| crystal | space group | system | method | result |
|---|---|---|---|---|
| trigonal Al6As5P(10-10) surface | P31m, No. 157 | 18.1 Å thick film | SCAN | theoretical smallest direct gap 1.955 eV |
| hexagonal MoRu | P-6m2, No. 187 | biaxially strained by +1.2% in the (0001) plane | DFT-PBEsol | unit-cell parameter a 2.772 angstrom; lattice constant c 4.367 angstrom |